O at an interstitial site in a-Ga2O3, site that forms a peroxide in charge state 0, with O–Ga bond lengths of 1.97 and 2.01 Å for one O and 1.88 and 2.12 Å for the other, EF at the CBM, referenced to ½O2
functional: hybrid DFT (HSE06)
remark: a learned potential made the glass; not checked against measurements, and a related check on crystals missed; a single hole may be bound too weakly; one site in one model
defect formation energy, q = -1: -0.23 eV

single Bi atom on freestanding h-BN monolayer with a 21.8° tilt grain boundary of pentagon-heptagon (5-7) pairs containing B-B bonds, adsorption from the upper side, relaxed
functional: r2SCAN+rVV10
remark: this method missed its lab check
h above the central plane of the sheet: 3.09 angstrom

Si (Fd-3m), Pb substituting for Si at the 30° Shockley partial, Burgers vector 1/6⟨112⟩, line along ⟨110⟩, glide plane (111), core structure: glide set, with its core atoms paired along the line, one defect per 15.4 Å of line
functional: DFT (r2SCAN)
distance between Pb and its closest neighboring atom at the core, charge 0: 2.57 angstrom
Löwdin Q(Pb), core site, charge state 0: 0.08 e
core-centre distance of the minimum-energy site, charge 0: 3.3 angstrom
excess Voronoi volume of its most stable site in the clean dislocation core, for charge state 0: 5.3 %

amorphous SiO2 with 4.1 OH per 100 Å² of surface, reaction OH* + HCOOH → O2CH* + H2O, in-plane cell area 1.45 nm², pressure of the gas 10 Pa
functional: transition-state theory on ωB97M-V//r2SCAN+rVV10
remark: r2SCAN+rVV10 missed its lab check on sticking probabilities; a higher saddle may lie on the way; an unconfirmed saddle; one patch of a glass that a learned potential made; other bonds change too; the slab has a lower form; with estimated vibrations
Arrhenius activation energy referenced to the adsorbed state at 250 °C: 0.88 eV
base-10 logarithm of the unimolecular rate constant from the adsorbed state in s⁻¹ at 250 °C: 3.4
log10 kr (reverse reaction, kr in s⁻¹) at 250 °C: 7.1
log10 of the reactive sticking coefficient at 250 °C: -6.6

InGaZnO4 (P2/m), N interstitial, cation-ordered structure, total magnetic moment 1 μB for q = +2 and 2 μB for q = +1, metastable configuration at q = +2
functional: HISS
remark: one charge is never the lowest (negative U); such values missed their lab check
vertical emission energy for radiative electron capture at charge state +2: 0.92 eV
vertical photoionization energy for hole emission from charge state +2: 3.13 eV

perovskite phase of LaLuO3, stress-free Pnma crystal, a ≤ b ≤ c along the pseudocubic cell edges
functional: PBEsol on r2SCAN+rVV10 geometries
remark: not checked against measurements
mean Born effective charge Z*aa of O: -2.53 e
bb component of the Born effective charge tensor averaged over O sites: -2.71 e
average dynamical effective charge of oxygen in the c direction: -2.71 e

Ir_4 adsorbed on a 2D h-BN monolayer, unreacted on the surface
functional: DFT (PBEsol)
remark: the same calculation in r2SCAN+rVV10 missed its lab check; the flat form may be barely stable, or a saddle; the flat form isn't level
energy of the heaped or upright form less the flat-lying form: -1.20 eV

VCl5 (P-1)
functional: RPBE//rev-vdW-DF2
remark: not checked against measurements; has imaginary modes
enthalpy of formation: -0.90 eV/atom

amorphous In-Zn oxide (In:Zn = 1:3), Zn atom (bonded to 4 O at 1.91 to 2.06 Å), defect-free, quenched sample 3
functional: HSE06 on r2SCAN geometries
remark: such values missed their lab check; a learned potential made the glass
⁶⁷Zn quadrupole coupling constant (C_Q): 19.0 MHz

atomic O on the Al-terminated γ-TiAl(110) surface, indices of the four-atom cell, 1.5 O atoms/nm², most stable site
functional: BEEF-vdW on rescaled rev-vdW-DF2 geometries
remark: the same calculation in rev-vdW-DF2 missed its lab check on pure metals
ΔE_ads for H2O(g) + * → O* + H2(g) (negative if exothermic): -1.85 eV

interstitial O in a stack of amorphous Al2O3 between W(110) electrodes with 6.2 more O per nm², 1.4 Å from the electrode's outer plane at interface 1, 8.8×10¹³ per cm²
functional: hybrid DFT (HSE06)
remark: one site in one model; only its sign was checked against measurements
shift of the metal/oxide barrier for electrons (positive toward higher effective work function): 0.21 eV

SiF4 adsorbed at the bare (110) facet of RuAl, not dissociated, surface concentration 1.00E14 cm-2
functional: rev-vdW-DF2
remark: partly dissociated, with a bond stretched by over 18%; at best metastable, as a reacted form is lower in r2SCAN+rVV10
length of the shortest adsorbate-to-surface Si-Ru bond: 2.38 angstrom

Nb5Si3B (P6_3/mcm), r²SCAN geometry
functional: PBEsol + Boltzmann transport with a constant mean free path
remark: the same calculation in r2SCAN missed its lab check; the mean Hall coefficient's sign depends on the scattering that is assumed
ordinary Hall effect (OHE) coefficient in a weak a-axis magnetic field at 295 K (negative for electrons): -1.55 ×10⁻¹⁰ m³/C
weak-field ordinary Hall constant at 295 K for a c-axis field (positive if hole-like): 4.44 ×10⁻¹⁰ m³/C
directionally averaged low-field Hall coefficient R0 at T = 295 K: 0.446 ×10⁻¹⁰ m³/C

WO2Cl2 + HCHO → W(HCOO)(OH)Cl2 (addition, gas phase)
functional: ωB97X-D3(BJ)
ΔS of reaction at 1 bar and 298 K: -139.9 J/(mol K)
ΔZPVE from reactants to products: 10.8 kJ mol⁻¹

bare Mo(110), reaction RuO4 → Ru* + O* + O* + O* + O*, 1.12 nm² cell
functional: r2SCAN+rVV10
remark: this method missed its lab check on barriers
activation barrier relative to the adsorbed state: 2.84 eV
transition-state level, with the zero of energy at the separated reactants: -6.07 eV

process CF2BrI(g) + e⁻ → CFBrI(g) + F⁺(g) + 2e⁻
functional: PBE0-D3(BJ)//ωB97X-D3(BJ)
thermodynamic threshold energy at 0 K: 22.06 eV

Al-doped rutile TiO2 with 2 Al replacing Ti and 1 O vacancy per 16 formula units, epitaxial (101) film at 50% of the coherent strain on RuO2, lowest in energy of the configurations tested, P1, referred to ideal rutile axes
functional: r2SCAN+rVV10
remark: not checked against measurements; the rutile cell can't hold a distortion that may lower it; for one orientation of the dopants
a-axis length: 4.582 angstrom
cell parameter along the b axis: 4.517 angstrom
lattice parameter c: 2.946 angstrom
formula-unit volume: 30.49 Å^3
largest deviation of α, β or γ from 90°: 1.1 deg

HCHO adsorbed on bare CoSi2(111), ending in a Si-Co-Si trilayer, coverage 0.91 per nm², intact
functional: r2SCAN+rVV10
length of the shortest adsorbate-to-surface O-Co bond: 2.02 angstrom
length of the shortest adsorbate-to-surface C-Si bond: 1.99 angstrom
length of the shortest adsorbate-to-surface O-Si bond: 1.74 angstrom
largest change in C-O bond length on adsorption: 0.259 angstrom
largest change in C-H bond length on adsorption: -0.018 angstrom

the reaction SiI3N(CH3)2* → SiI2N(CH3)2* + I* on Si-terminated Mo3Si(110)
functional: harmonic transition-state theory on optB88-vdW//rev-vdW-DF2
remark: the same calculation in rev-vdW-DF2 missed its lab check on barriers; an adsorbate has partly split; DFT didn't follow the whole path
log10 k_fwd (s⁻¹) at 200 °C: 10.0
log10 k_fwd (s⁻¹) at 300 °C: 10.7
log10 k_fwd (s⁻¹) at 400 °C: 11.2

the gas-phase reaction BI → B + I
functional: a collision-limit estimate on ωB97M-V//PBE0-D3(BJ)
remark: not checked against measurements
log₁₀ of the upper-bound high-pressure-limit rate coefficient in s⁻¹ at 200 °C: -20.2
log₁₀ of the upper-bound high-pressure-limit rate coefficient in s⁻¹ at 300 °C: -14.0
log₁₀ of the upper-bound high-pressure-limit rate coefficient in s⁻¹ at 400 °C: -9.6

AlCl2I adsorbed on Al/Rh-terminated RhAl(110)
functional: r2SCAN+rVV10//rev-vdW-DF2
remark: the same calculation in rev-vdW-DF2 missed its lab check; a pose with a barely broken bond is lower; some starts fell apart, so it may be short-lived
Ead (negative = bound): -2.66 eV
formation energy referenced to solid Al and gas-phase HCl, HI and H2: -5.68 eV

the fourth intermediate in the aqueous cleavage of the Si-N bond of Si(NH2)2F-N(SiH3)2 (a cluster model of silicon nitride) by water, 3 further explicit waters, in pure water, associative path; at this point: adduct
functional: B3LYP-D4/C-PCM
silicon–nitrogen separation along the bond to the leaving group: 1.835 angstrom

amorphous indium gallium zinc oxide with an atomic ratio of In:Ga:Zn = 1:1:2, O atom (bonded to 1 In, 1 Ga and 1 Zn; 3.76 Å from the defect) at interstitial H (charge -1; as a hydroxyl; nearest metals Zn at 2.3 Å, Zn at 2.4 Å, In at 2.5 Å, Zn at 2.8 Å and Zn at 3.1 Å)
functional: LAK on r2SCAN geometries
remark: such values missed their lab check; a learned potential made the glass; metals trap two of the electrons, and in HSE06 such forms are almost never as stable as charge +1
electric quadrupole coupling constant C_Q of the O-17 nucleus: 3.31 MHz

the reaction SiI* + H* → HI* + Si* on Ni-terminated δ-Ni2Si(100) (axes b < a < c)
functional: harmonic transition-state theory on RPBE//rev-vdW-DF2
remark: the surface itself rearranges; a lower path, on which other bonds change too, may exist
log₁₀(k_−1/s⁻¹), reverse step, per site with θ = 1 for each reacting adsorbate, T = 300 °C: 7.8